Simulation summary

Compound & Symmetry & Functional & Remark & Result \\
\hline
BiTbO3 & R3c & HSE06 & 4f levels left out & calculated E_gap 4.44 eV \\
Ga2LiKCs4F12 & R-3m & r2SCAN & - & density 4.47 g/cm³; signed distance to the hull of all other phases (positive above) -6 meV per atom; energy of cohesion 4.16 eV atom⁻¹ \\
Co2Fe6Mn & C2/m & r2SCAN & - & total magnetic moment per atom 2.55 μ_B/atom \\
CH2ON4 & P41212 & r2SCAN+rVV10 & - & enthalpy of formation -0.17 eV atom⁻¹ \\
BaRb2O2 & P2_1/c & PBE0 & without LO-TO splitting & maximum zone-center phonon frequency (no LO-TO splitting) 436 cm⁻¹ \\
SnMgAsP & I2_12_12_1 & HSE06 & - & calculated E_gap 1.67 eV \\
LaAgO2 & R-3m & r2SCAN & - & density 5.95 g/cm³; signed distance to the hull of all other phases (positive above) 23 meV per atom; energy of cohesion 5.49 eV atom⁻¹ \\
Ag2SiS3 & P21/c & PBEsol & - & volume 20.5 Å^3/atom \\
IrGdGe & Pnma & r2SCAN & - & density 12.27 g/cm³; signed distance to the hull of all other phases (positive above) -22 meV per atom; energy of cohesion 5.95 eV atom⁻¹; DOS at the Fermi level 0.39 per eV per atom \\
Ti3La2CaSr2O12 & P1 & r2SCAN & - & total magnetic moment per atom 0.00 μ_B/atom \\
SeF6 & R-3 & r2SCAN+rVV10 & - & enthalpy of formation -1.80 eV atom⁻¹ \\
ZrSiO3 & R-3 & phonons at Γ and the response to a field (r2SCAN+U+rVV10) & - & DC dielectric constant specified in the AMSET settings 13.1; effective phonon energy for polar optical scattering 77 meV \\